Computed values

r2SCAN+SOC predicts that SnSi3Ge3C in Cm, No. 8 has a SnSi6C–SnGe6C mixing energy (Cm endmembers as reference) of 27.44 meV/atom.